Computed values

* 4H-SiC (space group P63mc), W on C's site, 4H polytype, hexagonal (h) C site, charge +2, W relaxed off the site, like an interstitial beside a vacancy, no free-carrier scattering, 1e20 defects/cm³: r2SCAN + T-matrix and Boltzmann transport (remark: this method missed its lab check on dopants that give free carriers) mean inverse phonon lifetime at 2 THz from the defect mass difference alone 4.3 ns⁻¹, mean inverse phonon lifetime at 3 THz from the defect mass difference alone 52 ns⁻¹, mean inverse phonon lifetime at 4 THz from the defect mass difference alone 700 ns⁻¹, mean inverse phonon lifetime at 6 THz from the defect mass difference alone 140 ns⁻¹, mean inverse phonon lifetime at 8 THz from the defect mass difference alone 64 ns⁻¹, mean inverse phonon lifetime at 12 THz from the defect mass difference alone 79 ns⁻¹